Formula	Symmetry	Case	Theory	Remark	Binding energy ((N_O–Ti_Hf)••• formed from N_O••• + Ti_Hf×, positive means attraction) [eV]
monoclinic HfO2	P21/c	N on O's site next to Ti on Hf's site	r²SCAN	the host may rearrange around N_O(+3)	1.12